First-principles data

Within r2SCAN meta-GGA, CaSbF6 in R-3, no. 148 is found to have an E_f of -2.99 eV per atom.
Within r2SCAN meta-GGA, Zn3Hg2Se2Te3 in Cm, no. 8 is found to have an E_f of -0.47 eV per atom.
Y8CoAg2 in C2/m, no. 12 was studied in DFT (PBEsol), where its E_f equals -0.13 eV per atom.
Ru2Co3Al5 in P4/mmm, no. 123 was studied in DFT-LDA (remark: doubtful: it includes the strain energy of another functional's geometry), where its E_f equals -0.65 eV per atom.
Cs2AlH4F in P4/mmm, no. 123 was studied in r2SCAN meta-GGA, where its E_f equals -0.94 eV per atom.
Si4GeCSn2 in Pm, no. 6 was studied in HSE06 hybrid DFT (remark: doubtful: it includes the strain energy of another functional's geometry), where its E_f equals 0.38 eV per atom.
Within HSE06 hybrid DFT, Ta5Ru6Ni in Immm (remark: doubtful: it includes the strain energy of another functional's geometry) is found to have an E_f of -0.49 eV per atom.
TaNiSi in R-3m, no. 166 was studied in MS-B86bl (remark: doubtful: it includes the strain energy of another functional's geometry), where its E_f equals -0.15 eV per atom.